Calculated properties

Calculations on the aqueous equilibrium [Pb(H2O)6]²⁺ + NH3 ⇌ [Pb(NH3)(H2O)5]²⁺ + H2O with DLPNO-CCSD(T)/CBS//B3LYP-D4 plus ωB97M-V/SMD solvation with no outer waters (remark: the same calculation in ωB97M-V/SMD missed its lab check; the method's mean absolute error on like measurements is 9.5 log units) yield a log10 of the complex formation constant at 25 °C of 3.6. Calculations on an O atom (bonded to 2 In and 2 Zn; 3.72 Å from the defect) at an O vacancy holding one H (charge -1; as H on metal; the missing O was bonded to 2 Ga and 2 Zn; nearest metals Zn at 2.0 Å, Ga at 2.0 Å, Zn at 2.0 Å, Ga at 2.4 Å and Zn at 3.3 Å) in amorphous InGaZnO4 with r2SCAN (remark: not checked against measurements; a learned potential made the glass; metals trap two of the electrons, and in HSE06 such forms are almost never as stable as charge +1; without the cell's charged background, about 0.2 eV higher per unit of positive charge; with the core hole its sign may differ) yield an initial-state ΔBE(O 1s) vs. the O mean in the defect-free film of -0.41 eV and a defect-induced initial-state shift in the O 1s binding energy of the same atom of -0.47 eV. Calculations on the reaction O-SiMe2(NMe2)* + MeOH → O-SiMe2(OMe)* + HNMe2 (co-reactant's ligand exchange; following O-H* + SiMe2(NMe2)2 → O-SiMe2(NMe2)* + HNMe2; the grafted Si is bonded to one O of the surface) on hydroxylated α-cristobalite SiO$_2$(101) with 4.9 single silanols per nm² (A = 1.63 nm² per surface cell) with ωB97M-V//r2SCAN+rVV10 with a CCSD(T) cluster correction (remark: not checked against measurements) yield an adsorption energy before reaction (negative if bound) of -0.76 eV and an overall reaction energy, from separated reactants to separated products of -0.34 eV. Calculations on a free-standing (100) slab of tetragonal (P42/nmc) Hf$_{0.5}$Zr$_{0.5}$O$_2$ with 8 cation layers (Miller indices referred to a 3.6 × 3.6 × 5.2 Å cell, alternating Hf and Zr planes, 1 O each replaced by 2 F per surface per 37 Å² cell) with PBEsol on r2SCAN+rVV10 geometries (remark: not checked against measurements; it may have no barrier to the lower form; rough, as the bare film leaves this phase; only metastable) yield an E$_{sub}$ per substitution of 2 F for one O on the pristine slab, using HF and producing H$_2$O (negative when energetically favoured) of -2.147 eV. Calculations on β-Ga$_2$O$_3$ (space group C2/m) doped with 6.3×10²⁰ cm⁻³ F substituting for 1.11% of the O (periodic array of neutral dopants, site beside 3 Ga (1 of them tetrahedral), at the undoped r2SCAN lattice, a competing form, moved to the site beside 4 Ga, site symmetry m) with r2SCAN (remark: not checked against measurements) yield an energy relative to the preferred form with site symmetry m of 0.21 eV, an average F nearest-neighbor distance of 2.187 Å, a distance from F to its closest neighboring atom of 1.945 Å, a longest F nearest-neighbor bond length of 2.302 Å and a deviation of the fluorine position from the ideal site of 0.16 Å. With DLPNO-CCSD(T)/CBS//B3LYP-D4 plus ωB97M-V/SMD solvation, we obtain for aqueous Si–Si hydrolysis of the silicon model cluster SiHF$_2$–SiH$_3$ (in neat water with 3 additional explicit waters, associative route) (remark: this method missed its lab check) a free energy of the pre-reaction complex with respect to the isolated reactants at 25 °C of 21.9 kJ mol⁻¹, a G(TS1) − ΣG(isolated reactants) at 25 °C (Si–O bond formation and 2 H transfers) of 65.1 kJ mol⁻¹, a ΔG(separated reactants → intermediate adduct) at 25 °C of 38.5 kJ mol⁻¹, a Gibbs energy at 25 °C of the second activated complex (Si–Si bond scission and 3 hydrogen transfers) taking the separated reactants as zero of 100.3 kJ mol⁻¹ and a relative Gibbs energy of the post-reaction complex (25 °C, separated reactants as zero) of -103.1 kJ mol⁻¹. Calculations on CH$_2$C(ads) → CHC(ads) + H(ads) on Ni-terminated δ-Ni$_2$Si(100) (axes b < a < c) with r2SCAN+rVV10//rev-vdW-DF2 (remark: the same calculation in rev-vdW-DF2 missed its lab check) yield a barrier height from the adsorbed reactant to the transition state of 1.19 eV. When AlPd (Pm-3m) is measured, a = 3.03 Å (B2, phase stable above 700 C). Calculations on CsCl-type AlPd with r2SCAN yield a lattice constant a of 3.052 Å. Calculations on a surface O atom (bonded to Hf, and to Hf of the adsorbate; level with the adsorbate-free surface's top heavy atom) beside the adsorbed product of the step (O)2Hf(NEtMe)2* + H2O → (O)2Hf(NEtMe)(OH)* + HNEtMe (earlier: Hf(NEtMe)4 binds at O-H and loses NEtMe as HNEtMe, then the grafted group loses NEtMe as HNEtMe to another O-H) on hydroxylated m-HfO$_2$($\bar{1}$11) with terminal and bridging OH coverages of 2.3 and 2.3 nm⁻² (surface concentration Γ = 0.76 nm⁻²) with r2SCAN on r2SCAN+rVV10 geometries (remark: the product may have lower forms) yield a ground-state QTAIM charge of O of -1.22 e and a QTAIM charge of O in the presence of the core hole, including the hole's charge of -0.73 e. Calculations on scission of surface-bound CHCHCC into surface-bound C$_2$H$_2$ and C2 on the Al/Ir termination of IrAl(110) with harmonic transition-state theory on r2SCAN+rVV10//rev-vdW-DF2 (remark: the same calculation in rev-vdW-DF2 missed its lab check on barriers) yield a log₁₀ of the forward rate constant k$_f$ (s⁻¹) at 200 °C of -1.5, a log₁₀ of the forward rate constant k$_f$ (s⁻¹) at 300 °C of 1.0, a log₁₀ of the forward rate constant k$_f$ (s⁻¹) at 400 °C of 2.7 and a 300 °C reverse rate constant per site at unit coverages, log10(k/s⁻¹) of -2.3. Calculations on a 2-atom Ir cluster on Si0.5Ge0.5(100)-(2×1), with one H on each dimer atom (lowest form found, including any reaction with the surface) with PBEsol (remark: the same calculation in r2SCAN+rVV10 missed its lab check; it reacts with the surface, and a lower structure may well be missing) yield an E$_b$ = [n E$_{adatom}$/slab − E$_{cluster}$/slab − (n − 1) E$_{slab}$]/n of 0.87 eV, an energy per metal atom referenced to the bulk phase of the metal of 0.89 eV and a cluster binding energy per atom with respect to atoms in vacuum (> 0 if bound) of 7.49 eV. Calculations on tricarbonyl(trimethylenemethane)ruthenium adsorbed on a full inhibitor layer of methanethiol (bound by MeSH → CH3S* + ½ H2; 6.2 per nm²) on bare TiN(100) (1.78 nm² cell) with transition-state theory on optB88-vdW//r2SCAN+rVV10 (remark: not checked against measurements; with estimated vibrations) yield a log10 k$_{des}$ (k$_{des}$ in s⁻¹) for desorption of the intact molecule at 150 °C of 12.1.